We ran WC on rutile VO2 (P42/mnm) (-1.2% biaxial strain in the (001) plane) and found that its mean density of states in a window of roughly ±0.2 eV centred on EF is 0.504 states/eV per atom, its spin polarization near EF is 98.86 % and its largest single-site spin moment (m_max) is 1.036 μ_B.
We ran WC on BaSr2Hf3O9 (Cmmm) and found that its calculated band gap is 3.58 eV.